First-principles data

Compound  Space group  Case  Functional  EA [eV]  measured
(110)-oriented BeMgP4Sn2 surface  I-4, no. 82  P termination above MgSn, from the bulk band edges  r2SCAN  3.8  -
(010)-oriented α-AlH6Na3 surface  -  H termination above H and NaH, from the bulk band edges  HSE06  1.8  -
(001)-oriented Bi2MgNi2Zr surface  I-42d, no. 122  MgZrBi2 termination above 2 Ni, from the bulk band edges  HSE06  3.4  -
(10-10)-oriented F9Fe2Sc surface  P-3m1, no. 164  half a layer of F termination above FeF, 2 F and ScF, from the bulk band edges  HSE06  6.1  -
(100)-oriented O3W surface  P-42_1m, no. 113  half a layer of O termination above half a layer of O and W, from the bulk band edges  HSE06  6.1  O3W (P21/c): electron affinity = 6.4 eV
(201)-oriented N2Si surface  Pa-3, no. 205  N termination above N and 2 Si, from the bulk band edges  HSE06  0.7  -
(101)-oriented As4HgMgSi2 surface  I-4, no. 82  half a layer of Hg termination above As, from the bulk band edges  HSE06  3.7  -
SbO(AsO4)  P212121  (010) surface, ending in O over OAs, half a plane of O, O, Sb, O and O, from the bulk band edges  HSE06  8.8  -
Mg2OSe  Pmmn  (100) surface, ending in Mg2OSe over Mg2OSe, from the bulk band edges  HSE06  1.9  -
La3AgSnS7  P63  (10-10) surface, ending in half a plane of Ag over 2 S, from the bulk band edges  r2SCAN  2.8  -
(0001)-oriented Ba2C6CaN6O6 surface  R-3, no. 148  Ba termination above C3O3N3, from the bulk band edges  HSE06  0.6  -
(001)-oriented Cd2MgTe4Zn surface  I-4, no. 82  Mg (out of MgCd) termination above 2 Te, from the bulk band edges  HSE06  4.7  -
(010)-oriented BaF4 surface  P2_1/m, no. 11  BaF4 termination above BaF4, from the bulk band edges  r2SCAN  5.9  -
(100)-oriented alpha-F2HK surface  I4/mcm, no. 140  F termination above KH, from the bulk band edges  r2SCAN  0.7  -
(001)-oriented Gd2O7V2 surface  C2, no. 5  V termination above O, from the bulk band edges  HSE06  2.6  -
(20-1)-oriented Al2Cu2SSe3 surface  C2, no. 5  Cu termination above S, from the bulk band edges  HSE06  3.5  -